DFT results

Calculations on Ni_Li in lithium niobite (LiNbO2) (substitution level 1/8) with HSE (remark: doubtful: it includes the strain energy of another functional's geometry) yield a ΔE_sub of 3.74 eV.